Crystal; Space group; System; Method; Result
YNi₄P₄(001) surface; P4/mmm; spin-restricted; DFT (r2SCAN); surface formation energy 0.83 J/m^2
Ra4TiO6; R-3c; -; DFT (r2SCAN); calculated energy band gap 2.69 eV